Computed values

At the r²SCAN+D3(BJ) level, GaBr2I [C2/m] (at 4 GPa) (remark: doubtful) shows a directionally averaged hole effective mass (harmonic mean) of 1.282 mₑ. According to r²SCAN+D3(BJ), CNNaO [Cmcm, no. 63] (under 8 GPa) (remark: doubtful) has a directionally averaged hole effective mass (harmonic mean) of 3.171 mₑ. At the r²SCAN level, MgPRb [P4/nmm, no. 129] shows a directionally averaged hole effective mass (harmonic mean) of 0.766 mₑ, a polycrystalline shear modulus in the Voigt-Reuss-Hill approximation of 19.82 GPa, an E_VRH of 48.43 GPa, an elastic constant C11 of 75.95 GPa and an elastic constant C12 of 9.24 GPa. According to N12, Al4As3Sb [R3m, no. 160] (ε_[0001] = +2%, uniaxial) has a directionally averaged hole effective mass (harmonic mean) of 0.252 mₑ, a strain-induced change in total energy of 3.247 meV atom⁻¹ and a uniaxial stress (+ tensile, − compressive) of 2.410 GPa. According to SOGGA, Ca2Lu2O5 [P4/mmm, no. 123] (remark: doubtful) has a directionally averaged hole effective mass (harmonic mean) of 1.733 mₑ. At the r²SCAN level, GaGeKO4 [C2, no. 5] (remark: doubtful) shows a directionally averaged hole effective mass (harmonic mean) of 5.069 mₑ. According to r²SCAN, CdHgMg2Te4 [I-4, no. 82] (biaxial ε∥ = +1.5%, (001) plane) has a directionally averaged hole effective mass (harmonic mean) of 0.328 mₑ, a strain-induced change in total energy of 1.743 meV atom⁻¹ and an average of the two in-plane principal stresses (tension taken as positive) of 0.549 GPa. At the r²SCAN level, FeHf2PtSb2 [I-42d, no. 122] (biaxial ε∥ = -1.2%, (001) plane) shows a directionally averaged hole effective mass (harmonic mean) of 1.231 mₑ, a strain-induced change in total energy of 5.218 meV atom⁻¹ and an average of the two in-plane principal stresses (tension taken as positive) of -3.564 GPa. At the r²SCAN level, Mg2AgAlTe4 [I-42m] (-1.5% biaxial strain in the (100) plane) shows a directionally averaged hole effective mass (harmonic mean) of 0.484 mₑ, a strain-induced change in total energy of 2.059 meV atom⁻¹ and an average of the two in-plane principal stresses (tension taken as positive) of -0.686 GPa. According to r²SCAN, LiLa2FeO6 [R-3] (-2% biaxial strain in the (11-20) plane) (remark: not the ground state; doubtful) has a directionally averaged hole effective mass (harmonic mean) of 1.259 mₑ. According to r²SCAN+SOC, CsLi2I3 [P-4m2] has a directionally averaged hole effective mass (harmonic mean) of 0.982 mₑ. According to r²SCAN, Cs3HO4S [P-43m, no. 215] (ε_[111] = +2%, uniaxial) has a directionally averaged hole effective mass (harmonic mean) of 0.586 mₑ, a strain-induced change in total energy of 0.612 meV atom⁻¹ and a uniaxial stress (+ tensile, − compressive) of 0.526 GPa. According to HISS, O9Si4Sn [C2, no. 5] (remark: doubtful) has a directionally averaged hole effective mass (harmonic mean) of 2.572 mₑ. At the DFT-LDA level, BiInS3Sb2Te3 [Pm, no. 6] (remark: doubtful: the gap is so narrow that the bands may be inverted) shows a directionally averaged hole effective mass (harmonic mean) of 0.412 mₑ. At the GGA-PBEsol level, CdCs2Te2 [Ibam, no. 72] (remark: doubtful) shows a directionally averaged hole effective mass (harmonic mean) of 1.126 mₑ. At the PBEsol+D3 level, BrCl2Rb3 [P-3m1, no. 164] (in the unit cell of K3Cl2Br) shows a directionally averaged hole effective mass (harmonic mean) of 1.892 mₑ. At the GAM level, GaI4In2Rb [P2/m, no. 10] (remark: doubtful) shows a directionally averaged hole effective mass (harmonic mean) of 0.451 mₑ. According to rev-vdW-DF2, CSe2 (carbon diselenide) [Pnma, no. 62] has a directionally averaged hole effective mass (harmonic mean) of 1.598 mₑ. At the r²SCAN level, BaK2MnO8V2 [P-3m1, no. 164] (remark: doubtful) shows a directionally averaged hole effective mass (harmonic mean) of 8.078 mₑ. According to r²SCAN+D3(BJ), As4SO7 [P-1] has a directionally averaged hole effective mass (harmonic mean) of 1.588 mₑ. At the GGA-PBEsol level, FeSbTe [P21/c, no. 14] shows a directionally averaged hole effective mass (harmonic mean) of 0.646 mₑ. According to GGA-PBEsol, SnC [P63mc] has a directionally averaged hole effective mass (harmonic mean) of 0.226 mₑ. At the GGA-PBEsol level, Ca2PtO4 [Cmmm] (remark: doubtful) shows a directionally averaged hole effective mass (harmonic mean) of 1.655 mₑ. According to r²SCAN, Au2CsRbSSe [Amm2, no. 38] (remark: doubtful) has a directionally averaged hole effective mass (harmonic mean) of 0.397 mₑ.